HSE run on Cs2PdF3Cl in No. 38 finished: unit cell dimension a = 4.145 Å, b = 10.40 Å, cell parameter along the c axis = 8.892 Å, ρ_calc = 4.027 g cm⁻³, average nearest-neighbor distance = 2.336 Å
GGA-PBEsol run on YInSc2Te2 in No. 99, under biaxial strain of +0.8% in the (001) plane finished: density of electronic states g(E) within roughly 0.2 eV on either side of the Fermi level = 0.974 states/eV per atom, energy relative to the unstrained structure = 0.553 meV atom⁻¹, average in-plane stress (tensile positive) = 0.622 GPa
PET-OMat-S (machine-learned potential) run on NbWAl in No. 74 finished: volume = 17 Å³ per atom
GGA-PBEsol run on V2Ru in No. 123 finished: volume = 13 Å³ per atom
N12 run on InGa5As3Sb3 in No. 156, under biaxial strain of +0.8% in the (0001) plane finished: energy relative to the unstrained structure = 1.089 meV atom⁻¹, average in-plane stress (tensile positive) = 0.958 GPa
r²SCAN run on Pb6S5Se in C2/m finished: formation energy from the elements = -0.7 eV atom⁻¹
r²SCAN run on CaAg2SiS4 in I222 finished: calculated bandgap = 0.9 eV
GGA-PBEsol run on ZrSi3CGe3 in Amm2 finished: volume = 16 Å³ per atom